We ran PBEsol on an interstitial fluorine impurity at a Σ5 [001](310) symmetric tilt boundary in NiAl (CsCl structure) (with 1.29 solute atoms per square nanometre) (remark: not checked against measurements) and found that its most-stable-site segregation energy, bulk NiAl same-site reference, negative when bound is -2.17 eV.